DFT results

F at the Σ5 (210)[001] symmetric tilt grain boundary in bcc Mo, one solute atom per 0.89 nm² by RPBE (remark: only its sign in r2SCAN was checked against measurements) -> effect of solute on work of separation, per solute atom, Rice-Wang (positive = cohesion-enhancing, negative = embrittling), without solute rearrangement to other surface sites -3.38 eV
interstitial F at the coincidence interface of tetragonal MoSi2(110) with two sheets of graphene, one solute atom per 0.71 nm², matched at 4:13 surface cells, rotated by 13.9°, graphene strained by 2.1% and 1.8% by RPBE+D4 (remark: the same calculation in r2SCAN missed its lab check; an idealized interface, with no sites tried inside the graphene) -> free-surface minus interface segregation energy per solute atom (Rice-Wang, negative = embrittling), with the solute on the MoSi<sub>2</sub> fracture surface -1.05 eV
interstitial H at the Al<sub>3</sub>Sc(111)/N-terminated wurtzite AlN(000-1) coincidence interface, one solute atom per 1.16 nm², matched at 4:13 surface cells, rotated by 13.9°, AlN strained by 3.2% and 3.2% by r2SCAN (remark: this method missed its lab check; an idealized interface, with no sites tried inside the AlN; on the faces it's nearly two separate defects; the conductor would break within itself first; the fracture surfaces are metastable) -> free-surface minus interface segregation energy per solute atom (Rice-Wang, negative = embrittling), with the solute on the Al<sub>3</sub>Sc fracture surface -0.39 eV, shift in the work of separation per unit interface area due to segregation, for cleavage leaving the solute on Al<sub>3</sub>Sc -0.05 J/m^2
interfacial S in the Ru(0001)/Ti(0001) coincidence cell, one solute atom per 1.01 nm², matched at 16:13 surface cells, rotated by 13.9°, Ti strained by 2.2% and 2.2% by PBEsol (remark: the same calculation in r2SCAN missed its lab check; an idealized interface, with no sites tried inside the Ti; the conductor would break within itself first) -> ΔW<sub>sep</sub> per solute atom (Rice-Wang), solute on the Ti fracture surface, negative for embrittlement -2.20 eV
W located at the Σ5 (001) twist grain boundary of fcc Ir, one solute atom per 0.74 nm² by PBEsol (remark: only its sign in r2SCAN was checked against measurements) -> solute-induced change in the work of separation per solute atom in the Rice-Wang model, lowest-energy site on either fracture surface (negative = embrittling) -0.12 eV
Mg at the bcc W Σ9 (114)[1-10] symmetric tilt GB, one solute atom per 0.85 nm² by RPBE (remark: only its sign in r2SCAN was checked against measurements) -> effect of solute on work of separation, per solute atom, Rice-Wang (positive = cohesion-enhancing, negative = embrittling), without solute rearrangement to other surface sites -0.95 eV
Mn substituting for Sc at the coincidence interface of Al<sub>3</sub>Sc(111) with Ta-terminated WC-type TaN(0001), one solute atom per 0.87 nm², matched at 1:4 surface cells, rotated by 0°, TaN strained by -1.6% and -1.6% by r2SCAN (remark: this method missed its lab check; an idealized interface, with no sites tried inside the TaN; the host has moments that may be an artifact; the conductor would break within itself first) -> free-surface minus interface segregation energy per solute atom (Rice-Wang, negative = embrittling), with the solute on the Al<sub>3</sub>Sc fracture surface 0.09 eV, shift in the work of separation per unit interface area due to segregation, for cleavage leaving the solute on Al<sub>3</sub>Sc 0.02 J/m^2
Ni substituting for Cu at the (112)[1-10] symmetric tilt grain boundary in θ-CuAl2, one solute atom per 0.83 nm² by RPBE (remark: not checked against measurements; the fracture surfaces are metastable) -> solute-induced change in the work of separation per solute atom in the Rice-Wang model, lowest-energy site on either fracture surface (negative = embrittling) 0.38 eV
Mg at the coincidence interface of Ir(111) with bcc Ta(110), one solute atom per 0.77 nm², matched at 6:5 surface cells, rotated by 19.5°, Ta strained by 0.8% and -1.3% by PBEsol (remark: the same calculation in r2SCAN missed its lab check; an idealized interface, with no sites tried inside the Ta; the conductor would break within itself first) -> ΔW<sub>sep</sub> per solute atom (Rice-Wang), solute on the Ta fracture surface, negative for embrittlement 0.27 eV
As in place of Si at the CoSi(001) (B20)/Ti(0001) coincidence interface, one solute atom per 1.15 nm², matched at 6:15 surface cells, rotated by 0°, Ti strained by 3.4% and -0.5% by PBEsol (remark: the same calculation in r2SCAN missed its lab check; an idealized interface, with no sites tried inside the Ti; the partner has distorted; a lower structure may exist; a lower, rearranged form isn't counted; the interface was relaxed in a higher electronic state; the conductor would break within itself first) -> ΔW<sub>sep</sub> per solute atom (Rice-Wang), solute on the Ti fracture surface, negative for embrittlement 0.02 eV
Ru-segregated Rh(111)/Ti(0001) coincidence interface, one solute atom per 1.00 nm², matched at 16:13 surface cells, rotated by 13.9°, Ti strained by 1.6% and 1.6% by RPBE (remark: the same calculation in r2SCAN missed its lab check; an idealized interface, with no sites tried inside the Ti; a lower structure may exist; the conductor would break within itself first) -> ΔW<sub>sep</sub> per solute atom (Rice-Wang), solute on the Ti fracture surface, negative for embrittlement -0.52 eV
Ag at the (11-24)[1-100] symmetric tilt grain boundary of hcp Ru, one solute atom per 0.65 nm² by r2SCAN (remark: only its sign was checked against measurements; the host has moments that may be an artifact) -> solute-induced change in the work of separation per solute atom in the Rice-Wang model, lowest-energy site on either fracture surface (negative = embrittling) -1.40 eV, change in ideal work of separation per area, solute in its most stable free-surface site on either side -0.35 J/m^2